Computed values

crystal	space group	case	theory	remark	result	measured
MoO2F2	Fmm2	-	r2SCAN+rVV10	-	modulus of elasticity in shear 32 GPa; Young's modulus (Y) 76 GPa	-
SmBiV2W2O12	P21	-	r2SCAN+U	-	density ρ 7.70 g/cm^3; decomposition energy ΔE_d (compound minus competing phases) 43 meV atom⁻¹	-
BiKNi₂Sb₂Zr₂	P3m1, #156	temperature: 300	Boltzmann equation in r2SCAN	-	average κ_L at room temperature (BTE, r2SCAN) 3.83 W/(m K); lattice thermal conductivity along the least conductive direction at room temperature (r2SCAN) 1.25 W/(m K); lattice thermal conductivity anisotropy κ_max/κ_min at room temperature (r2SCAN) 4.1; mean relative phonon linewidth at room temperature (r2SCAN) 0.9 %; ratio of coherence conductivity κ_c to total lattice thermal conductivity κ_L at room temperature (BTE with the r2SCAN functional) 2.00 %	-
Pd₂Te	Pnma, #62	-	r2SCAN meta-GGA	-	root mean square Fermi velocity 4.62 10⁵ m/s; plasma energy along the a direction 3.14 eV; ω_p,b 4.35 eV; c-axis plasma frequency 3.63 eV	-
Ca2GeO4	Pna21	temperature: 300	Boltzmann equation in PET-MAD, on a structure that the potential relaxed and DFT didn't	-	coherence (tunnelling) conductivity normalised to total κ_L at room temperature (BTE, MLIP force constants) 41.00 %; relative contribution of four-phonon processes to the scattering of heat-carrying modes at room temperature, from the Boltzmann transport equation with a machine-learned potential 5.0 %; phonon mean free path at 50% cumulative lattice thermal conductivity at room temperature (BTE, machine-learning potential) 11.4 nm; aa component of the lattice thermal conductivity tensor at room temperature (phonon Boltzmann equation, ML interatomic potential) 2.26 W/(m K); b-axis lattice thermal conductivity at room temperature (machine-learned interatomic potential, phonon BTE) 1.88 W/(m K); lattice thermal conductivity along [001] at room temperature obtained by solving the BTE with MLIP force constants 1.92 W/(m K)	Ca2GeO4 (cunyite, Pnma): thermal conductivity 0.03 W/(cm K) (298 K, Cr4+-doped laser crystal)
La2Co2O5	Pnma	-	r2SCAN+U	-	net magnetic moment μ 0.00 μB/atom	-
NiIrO4	Cmmm	-	r2SCAN+DMFT at 600 K	-	relative change in resistivity for a tenfold reduction in the assumed scattering rate 62 %	-
Na₂NiO₄Pb	P4₁22, #91	temperature: 300	Boltzmann equation in PET-OMat, on a structure that the potential relaxed and DFT didn't	without scattering by spins	b-axis lattice thermal conductivity at room temperature (machine-learned interatomic potential, phonon BTE) 3.58 W/(m K); lattice thermal conductivity along [001] at room temperature obtained by solving the BTE with MLIP force constants 3.46 W/(m K)	-
As₂Se₂SiZn₃	P4̄m2, #115	temperature: 300	Boltzmann equation in r2SCAN+rVV10	-	average κ_lat (r2SCAN+vdW, 300 K) 16.1 W/(m K); smallest principal value of the lattice thermal conductivity tensor at room temperature from the Boltzmann transport equation with r²SCAN 12.45 W/(m K); highest-to-lowest directional ratio of lattice thermal conductivity κ_l at room temperature obtained by solving the BTE with r2SCAN force constants 1.44; average phonon broadening relative to mode frequency at room temperature from the BTE with the r2SCAN functional 0.85 %; ratio of coherence conductivity κ_c to total lattice thermal conductivity κ_L at room temperature (BTE with the r2SCAN functional) 0.70 %	-
CuFeO₆Tm₂	P2₁/c, #14	-	r2SCAN+U	-	K_0 175 GPa	-
GeO₅Sm₂	Pnma, #62	-	r2SCAN meta-GGA	4f moments left out	net magnetic moment μ 0.00 μB/atom	-
cadmium diarsenide	I4₁22, #98	temperature: 300, grain: 50	Boltzmann equation in PET-MAD, on a structure that the potential relaxed and DFT didn't	-	mean lattice thermal conductivity κ_L at room temperature (BTE, machine learning potential) 3.24 W/(m K); lattice thermal conductivity along the most conductive direction at room temperature from the Boltzmann transport equation with a machine-learned potential 4.56 W/(m K); κ_L along the lowest-κ direction at room temperature (MLIP, BTE) 2.59 W/(m K); MLIP-based Boltzmann-transport lattice thermal conductivity anisotropy (highest/lowest direction) at room temperature 1.76; average isotopically pure lattice thermal conductivity at room temperature (BTE, machine-learning potential) 3.27 W/(m K); MLIP-BTE average phonon linewidth normalized by frequency at room temperature 1.90 %	-
GaGeNbO₆	P4₂nm, #102	-	HSE06 hybrid DFT	-	mean atomic volume 10.3 Å3/atom	-
AgGaIn	Fmmm, #69	-	r2SCAN meta-GGA	-	K_0 65 GPa	-
O₆RuTiY	C2/m, #12	-	HSE06 hybrid DFT	-	maximum atomic magnetic moment μ_max 1.61 μB; magnetization 0.00 T; energy of the lowest non-ferromagnetic order relative to the ferromagnetic state -12 meV per magnetic atom	-
AlMg₆Na₃O₂₄P₆	R3̄c, #167	-	r2SCAN meta-GGA	-	low-frequency dielectric constant 12.9	-